Computed values

Task: estimate the HSE06 ΔSCF result for a Ga atom (bonded to 3 O at 1.78 to 1.83 Å and 1 Cl at 2.26 Å; bonded to the added Cl; 6.3 Å into the amorphous InGaZnO4 from the interface) at an O vacancy with added Cl (charge +1; 6.4 Å into the amorphous InGaZnO4 from the interface) in a stack of amorphous SiO2 on amorphous InGaZnO4 (model 2) (remark: atoms' shifts narrowly missed their lab check; one small model of the interface; includes a wider rearrangement of the stack).
Answer: core-level Ga 2p binding-energy shift (relative to the mean line inside the amorphous InGaZnO4 without the defect) 0.26 eV

Q: What does PBEsol give for a foreign Mg atom on the (111) crystal face of copper (Cu) (space group Fm-3m) (Mg adatom at an hcp hollow site on the terrace, unreconstructed vicinal (557) surface, A-type steps, terrace width 12.4 Å, one Mg per 7.6 Å of step length) (remark: converged only to about 0.04 eV)?
A: The change in the work function from the clean surface's is -0.76 eV.

Q: What does dielectric-dependent r2SCAN hybrid on r2SCAN geometries give for Ga substituting for Si at the C-core vacancy-type Frank partial dislocation in silicon carbide (SiC) (space group P63mc) (4H polytype, b = 1/4[0001], ξ along ⟨11-20⟩, faulted (0001) plane, lowest-energy core among those searched, 12.3 Å line length per defect) (remark: the same calculation in r2SCAN missed its lab check in Si; the clean core has a lower form, which was corrected for)?
A: The binding energy to the dislocation (positive if they attract, charge -1) is 0.87 eV.

Q: What does RPBE on rescaled r2SCAN geometries give for an extra F atom in amorphous Ru72B28 (mean over cells, without zero-point energy) (remark: not checked against measurements; for H in metallic glasses such barriers are mostly above the measured ones; a learned potential made the glass)?
A: The activation energy of permeation (per atom, from F2 gas) is 1.87 eV.

Task: estimate the ωB97M-V/SMD//B3LYP-D4 result for the cleavage of the Si–Cl bond in the Si(SiH3)3–Cl cluster model of halogen-etched silicon by HF2⁻ in aqueous solution (2 additional explicit water molecules, 1 M etchant, associative mechanism) (remark: this method missed its lab check; rough, as its top isn't a saddle).
Answer: gas-phase electronic part of the Gibbs energy barrier at 25 °C -104.3 kJ/mol, continuum solvation part of the Gibbs energy barrier at 25 °C 65.4 kJ/mol, zero-point part of the Gibbs energy barrier at 25 °C 8.1 kJ/mol, thermal enthalpy part of the Gibbs energy barrier at 25 °C 4.3 kJ/mol and entropic (-TΔS) part of the Gibbs energy barrier at 25 °C 42.0 kJ/mol

Task: estimate the r2SCAN+rVV10 result for an O atom (bonded to Mo, and to Ta of the surface) of intact adsorbed MoOCl4 on TaN(100) (cubic, clean, distorted) (adsorbed at an areal density of 0.65/nm²) (remark: the thin slab distorts; the surface is metastable, as it has a lower form; partly dissociated, with a bond stretched by over 18%; at best metastable, as a reacted form is lower).
Answer: bond length O-Mo 2.02 Å, bond length O-Ta (to the surface) 1.85 Å and height above the adsorbate-free surface's top heavy atom 1.6 Å

Task: estimate the ωB97M-V//ωB97X-D3(BJ) result for the gas-phase dissociative ionization e⁻ + GaH(NMe2) → GaH + NMe2⁺ (rearranged) + 2 e⁻ (remark: not checked against measurements).
Answer: thermochemical threshold energy at 0 K 7.29 eV

Q: What does r2SCAN give for interstitial Pd (Pd_{i}) diffusion in dinickel silicide (Ni2Si) (space group Pnma) (cell setting with b < a < c)?
A: The Bader charge of Pd (at the transition state) is -1.02 e, the magnetic moment of Pd (at the transition state) is 0 μB, the relaxation volume (at the transition state) is 26.4 Å³, the shortest Pd-Si distance (at the transition state) is 2.17 Å and the shortest Pd-Ni distance (at the transition state) is 2.24 Å.

Task: estimate the transition-state theory on r2SCAN+rVV10 result for the reaction SiH2CH3* + H* → SiH2* + CH4(g) (elimination from an adsorbed fragment; the group's CH3 leaves with the other site's H) at two neighbouring rebonded atoms at a step's foot (Si-SiH2CH3 and Si-H) on otherwise hydrogen-terminated Si(001) 2x1 surface with rebonded SB-type steps (surface cell area 4.73 nm²) (remark: not checked against measurements).
Answer: log10 of the rate constant of crossing the barrier in s⁻¹ (from the start of the path, 400 °C) -8.9, log10 of the rate constant of crossing the barrier in s⁻¹ (from the start of the path, 600 °C) -3.9, log10 of the rate constant of crossing the barrier in s⁻¹ (from the start of the path, 800 °C) -0.7 and log10 of the rate constant of crossing the barrier in s⁻¹ (from the start of the path, 1000 °C) 1.4

Q: What does r2SCAN give for brittle cleavage parallel to the (001) crystallographic plane of copper dialuminide (CuAl2) (space group I4/mcm) (C16 structure, cleaved between planes 1.20 Å apart, Cu-terminated on one side and Al-terminated on the other)?
A: The traction (at a rigid opening of 0.15 Å) is 10.6 GPa, the traction (at a rigid opening of 0.3 Å) is 16.3 GPa, the traction (at a rigid opening of 0.45 Å) is 18.7 GPa, the traction (at a rigid opening of 0.52 Å) is 19.0 GPa, the traction (at a rigid opening of 0.6 Å) is 18.7 GPa and the traction (at a rigid opening of 0.8 Å) is 16.9 GPa.

Task: estimate the r2SCAN result for N substituting for O (NO) in anatase titanium dioxide (space group I41/amd) (total spin moment of 2 μB in the +3 charge state and 1 μB in the +2 charge state, with a metastable structure in the +3 charge state) (remark: one charge is never the lowest (negative U); a lower electronic state was found; one vibration describes it poorly; such barriers missed their lab check, and real ones can be far lower).
Answer: classical capture barrier from the configuration-coordinate curves (electron capture at charge +3) 0.10 eV

Q: What does LAK on r2SCAN geometries give for an O atom (bonded to 2 Ga and 1 Zn at 1.86 to 1.92 Å) in amorphous In-Ga-Zn-O (In:Ga:Zn = 1:4:1) (pristine structure from quench run 6) (remark: such values missed their lab check; a learned potential made the glass)?
A: The quadrupole coupling C_Q of ¹⁷O is 4.14 MHz.